Interstitial arsenic in Bi3SbTe6 (R-3m) (alloy with ordered site occupancies) was studied in r2SCAN+rVV10, where its nearest-neighbour As–Te distance, charge state +3 equals 2.87 angstrom, its nearest-neighbour As–Te distance, charge state +1 equals 2.62 angstrom and its nearest-neighbour As–Te distance, charge state -1 equals 2.54 angstrom.